Calculated properties

NaAgI6 (P-1), -0.75% biaxial strain in the (001) plane | AM05 (remark: doubtful: it relaxed to a cell whose proportions differ from the given one's by over 8%) | hole conductivity effective mass (directional harmonic mean): 0.229 m₀ | strain energy per atom: 0.210 meV per atom | average in-plane stress (σxx + σyy)/2 (tensile > 0): -0.113 GPa
C16H16N2S4 (P-1), at 2 GPa | rVV10 (remark: doubtful) | hole conductivity effective mass (directional harmonic mean): 3.833 m₀
C5RuSe5 (C2/c) | rVV10 | hole conductivity effective mass (directional harmonic mean): 1.042 m₀
ordered In0.5Al0.5S (C2/c) | r2SCAN (remark: doubtful) | hole conductivity effective mass (directional harmonic mean): 0.311 m₀
Mg2HfZrN4 (P2/m) | LDA+U | hole conductivity effective mass (directional harmonic mean): 0.471 m₀
Tl2SeCl4Br2 (I4/mmm), -1.5% biaxial strain in the (001) plane | LDA (remark: doubtful) | hole conductivity effective mass (directional harmonic mean): 1.218 m₀
C10H2Cl2O2S2 (C2/c) | r2SCAN+D3(BJ) | hole conductivity effective mass (directional harmonic mean): 1.709 m₀
ordered Sn0.5Ge0.5Se0.25Te0.75 (Pm), +1.6% uniaxial strain along [010] | rev-vdW-DF2 (remark: doubtful: the gap is so narrow that the bands may be inverted) | hole conductivity effective mass (directional harmonic mean): 0.224 m₀
CeNF (R-3m), +1.8% shear strain between [1-100] and [0001] | HSE06 (remark: doubtful) | hole conductivity effective mass (directional harmonic mean): 1.200 m₀
NaAg2AlCl6 (R3) | PBEsol | hole conductivity effective mass (directional harmonic mean): 2.823 m₀
MoTa2O8 (Cmm2), at 15 GPa | optB88-vdW | hole conductivity effective mass (directional harmonic mean): 2.194 m₀
Li3BiO4 (I4/mmm) | PBEsol | hole conductivity effective mass (directional harmonic mean): 1.322 m₀
C14H12F12I2N2 (P-1), at 2 GPa | r2SCAN+D3(BJ) (remark: doubtful) | hole conductivity effective mass (directional harmonic mean): 4.082 m₀
C6H22Br4N2Sn (P-1), at 1 GPa | r2SCAN+D3(BJ) | hole conductivity effective mass (directional harmonic mean): 2.526 m₀
C8H10 (P2_1/c), at 2 GPa | OFR2 (remark: doubtful) | hole conductivity effective mass (directional harmonic mean): 4.458 m₀
RuMg2H6 (Fm-3m), at 3 GPa | WC (remark: doubtful) | hole conductivity effective mass (directional harmonic mean): 8.370 m₀